An In atom (neighbours O at 1.99, 2.04, 2.06 and 2.14 Å; nearest metal Zn at 3.09 Å; 2.47 Å from the defect) at an O vacancy (charge +2; the missing O was bonded to 2 In and 1 Ga; nearest metals In at 2.3 Å, In at 2.5 Å, Ga at 3.0 Å, In at 3.2 Å and Ga at 3.4 Å) in amorphous InGaZnO4 was studied in DFT-r2SCAN (remark: such values missed their lab check, which had only other elements; a learned potential made the glass), where its ¹¹⁵In NMR quadrupolar coupling parameter C_Q equals 325 MHz and its η (EFG) equals 0.68. Within HSE06 on r2SCAN geometries, an In atom (neighbours O at 2.01, 2.09, 2.09, 2.41 and 2.41 Å; nearest metal In at 3.14 Å; 2.48 Å from the defect) at an O vacancy (charge +2; the missing O was bonded to 2 In, 1 Ga and 1 Zn; nearest metals Zn at 1.9 Å, In at 2.3 Å, In at 2.5 Å, Ga at 2.5 Å and Ga at 3.6 Å) in amorphous indium gallium zinc oxide with an atomic ratio of In:Ga:Zn = 10:1:1 (remark: such values missed their lab check, which had only other elements; a learned potential made the glass) is found to have a ¹¹⁵In NMR quadrupolar coupling parameter C_Q of -410 MHz and a η (EFG) of 0.61. An In atom (bonded to 5 O at 2.04 to 2.36 Å) in amorphous In-Ga-Zn oxide (In:Ga:Zn = 2:1:1) (defect-free, quenched sample 4) was studied in HSE06 on r2SCAN geometries (remark: such values missed their lab check, which had only other elements; a learned potential made the glass), where its ¹¹⁵In NMR quadrupolar coupling parameter C_Q equals -346 MHz.